alpha-quartz SiO2 in P3221, Hf on Si's site next to interstitial O, charge 0 by r2SCAN meta-GGA -> O Bader charge (one atom, 1.0 Å from the defect center) -0.65 e, O Bader charge (one atom, 1.6 Å from the defect center) -0.87 e, O Bader charge (one atom, 2.2 Å from the defect center) -1.42 e, Si Bader charge (one atom, 2.6 Å from the defect center) 3.23 e, O Bader charge averaged over 2 atoms located 2.6 Å from the center of the defect -1.44 e, O Bader charge averaged over 2 atoms located 2.9 Å from the center of the defect -1.61 e
corundum (aluminium oxide), defect pair of a Ga-on-Al substitution and a F-on-O substitution, defect charge of -1 by r2SCAN meta-GGA -> O Bader charge (one atom, 3.0 Å from the defect center) -1.68 e, O Bader charge averaged over 2 atoms located 3.2 Å from the center of the defect -1.67 e, O Bader charge (one atom, 3.3 Å from the defect center) -1.64 e, O Bader charge (one atom, 3.4 Å from the defect center) -1.68 e, Al Bader charge (one atom, 3.4 Å from the defect center) 2.53 e, Al Bader charge (one atom, 3.7 Å from the defect center) 2.52 e
clean monoclinic HfO2(-111) surface, surface O atom (bonded to 2 Hf, and to Si of the adsorbate; 0.1 Å above the adsorbate-free surface's top heavy atom) beside the adsorbed product of the step SiMe3(NMe2) → SiMe3* + NMe2*, adsorption density 0.76 nm⁻² by r2SCAN on r2SCAN+rVV10 geometries (remark: the product may have lower forms) -> Bader effective charge of oxygen in the ground state -1.50 e, QTAIM charge of O in the presence of the core hole, including the hole's charge -0.89 e